compound & case & functional & remark & result \\
\hline
clean strained-Si (001) surface (2×1, +1.5% in-plane strain) & reaction Si2H6(g) → SiH3* + SiH3* (dissociative adsorption; the two halves go to the two atoms of one dimer) at whichever two nearby dimer atoms give the lowest path (bare Si and bare Si), 2.44 nm² simulation cell & RPBE//r²SCAN+rVV10 & r2SCAN+rVV10 missed its lab check on barriers; a lower path may exist & activation energy with respect to the adsorbed reactant 0.63 eV; transition-state energy relative to the separated reactants 0.67 eV; reverse reaction barrier 2.50 eV; overall energy barrier (largest rise from any state to a later one) 0.67 eV \\
α-cristobalite SiO2(101) with 4.9 Si-CH3 per nm² & etch step (*O)3Si(CH3) + HCl(g) → (*O)3SiCl + CH4(g) (HCl replacing CH3), lateral cell size: 1.63 nm² & HSE06-D3(BJ)//r²SCAN+rVV10 & r2SCAN+rVV10 missed its lab check on barriers & reaction barrier measured from the adsorbed initial state 2.03 eV; transition-state energy relative to the separated reactants 1.69 eV; reverse barrier from the adsorbed products 2.85 eV; effective barrier (largest energy rise from an earlier to a later state along the pathway, including desorption) 2.03 eV \\